PBEsol gives substitutional Zr on the Ti site (Zr_Ti) in Ti2CrCo (Fm-3m, #225) (sublattice concentration 1/16) a substitution energy of 0.66 eV.
r²SCAN+rVV10 gives Fe substituting for Sn in Sn2Si3C2Ge3 (C2) (1 in 6) a substitution energy of 0.69 eV.
r²SCAN+rVV10 gives Ag substituting for Ni in Pt2NiZn (P4/mmm) (1 in 8) (remark: doubtful: it includes the strain energy of another functional's geometry) a substitution energy of -0.20 eV.
PET-OMat-S (machine-learned potential) predicts that substitutional Fe on the Mn site (Fe_Mn) in MnGa12 (Im-3, #204) (sublattice concentration 1/4) has a substitution energy of 0.25 eV.
r2SCAN gives substitutional Zr on the Ti site (Zr_Ti) in Ti2MoSb (P4/mmm, #123) (sublattice concentration 1/16) a substitution energy of 0.22 eV.
PBEsol predicts that substitutional Sn on the S site (Sn_S) in PtS (platinous sulfide) (P42/m, #84) (sublattice concentration 1/16) has a substitution energy of 2.15 eV.
PET-OMat-S (machine-learned potential) predicts that substitutional Co on the Fe site (Co_Fe) in FeRh4 (I4/mmm, #139) (sublattice concentration 1/5) (remark: not the ground state) has a substitution energy of 0.13 eV.
r2SCAN gives substitutional W on the Hf site (W_Hf) in orthorhombic-II hafnium(IV) oxide (sublattice concentration 1/8) a substitution energy of 6.60 eV.